Compound & System & Theory & Work function [eV] \\
\hline
TaTiS4 & sheet & RPBE & 5.9 \\